HSE06 predicts that the Ca_Ga–S_N center in gallium mononitride (charge +1, spin 1/2, about Cs symmetry, nucleus: Ga with 4 N at 1.90 to 2.02 Å, 2.02 Å from the atom with the most spin) (remark: the isotropic part lacks core polarization) has a ⁶⁹Ga principal hyperfine coupling constant (smallest in magnitude) of -60.5 MHz, a ⁶⁹Ga principal hyperfine coupling constant (second largest in magnitude) of -63.2 MHz and a principal value of A(⁶⁹Ga) with the greatest magnitude of -68.3 MHz.

HSE06 gives the Hf_Ga–Li_Ga center in monoclinic gallium sesquioxide (charge 0, spin 1/2, on the Ga site with 6 O at a mean 2.00 Å and the Ga site with 6 O at a mean 2.00 Å, about C1 symmetry, nucleus: Ga with 6 O at 1.93 to 2.06 Å, 2.06 Å from the atom with the most spin) (remark: the isotropic part lacks core polarization) a ⁶⁹Ga principal hyperfine coupling constant (smallest in magnitude) of -43.7 MHz, a ⁶⁹Ga principal hyperfine coupling constant (second largest in magnitude) of -44.2 MHz and a principal value of A(⁶⁹Ga) with the greatest magnitude of -45.3 MHz.

HSE06 predicts that the O_P–Si_Ga center in gallium monophosphide (charge -1, spin 1/2, about C1 symmetry, nucleus: Ga with 3 P at 2.42 to 2.57 Å and 1 Ga at 2.81 Å, 2.81 Å from the atom with the most spin) (remark: this charge is never the stable one; the isotropic part lacks core polarization) has a ⁶⁹Ga principal hyperfine coupling constant (smallest in magnitude) of 2145 MHz, a ⁶⁹Ga principal hyperfine coupling constant (second largest in magnitude) of 2164 MHz and a principal value of A(⁶⁹Ga) with the greatest magnitude of 2211 MHz.

HSE06 gives Zn on Ga's site next to a vacancy of O in InGaZnO4 [P2/m] (Ga and Zn ordered in rows, charge 0, spin 1/2, on the O site with 2 Ga and 2 Zn at a mean 1.99 Å, about Cs symmetry, nucleus: Ga with 5 O at 1.86 to 2.17 Å, 3.35 Å from the atom with the most spin, mean of 2 alike) (remark: this charge is never the stable one; the isotropic part lacks core polarization) a ⁶⁹Ga principal hyperfine coupling constant (smallest in magnitude) of 29.1 MHz, a ⁶⁹Ga principal hyperfine coupling constant (second largest in magnitude) of 29.2 MHz and a principal value of A(⁶⁹Ga) with the greatest magnitude of 31.6 MHz.

HSE06 predicts that Ta_Ga in gallium monoarsenide (charge 0, spin 1, about Td symmetry, nucleus: Ga with 4 As at 2.45 to 2.46 Å, 4.04 Å from the atom with the most spin, mean of 12 alike) (remark: the isotropic part lacks core polarization) has a ⁶⁹Ga principal hyperfine coupling constant (smallest in magnitude) of 74.0 MHz, a ⁶⁹Ga principal hyperfine coupling constant (second largest in magnitude) of 74.2 MHz and a principal value of A(⁶⁹Ga) with the greatest magnitude of 81.1 MHz.

HSE06 predicts that the Ga_Mg–Ga_Mg center in magnesium monoxide (charge +1, spin 1/2, about C2v symmetry, nucleus: Ga with 6 O at 2.03 to 2.04 Å, part of the defect, 3.07 Å from the atom with the most spin) (remark: this charge is never the stable one; the isotropic part lacks core polarization) has a ⁶⁹Ga principal hyperfine coupling constant (smallest in magnitude) of 115 MHz, a ⁶⁹Ga principal hyperfine coupling constant (second largest in magnitude) of 115 MHz and a principal value of A(⁶⁹Ga) with the greatest magnitude of 115 MHz.